First-principles data

formula; space group; theory; remark; result
Sr2BeN2; I4/mmm; PET-MAD-S 1.6 (machine-learned potential); -; "orientation-averaged phonon thermal conductivity at 300 K 8.291 W m-1 K-1; κL perpendicular to c at 300 K 8.350 W m-1 K-1; lattice thermal conductivity κL along c at 300 K 8.174 W m-1 K-1; κl,avg (300 K, no isotope scattering) 8.318 W m-1 K-1"
La2S2Te; Immm; r2SCAN meta-GGA; doubtful; "orientation-averaged phonon thermal conductivity at 300 K 3.860 W m-1 K-1; κl,avg (300 K, no isotope scattering) 3.888 W m-1 K-1"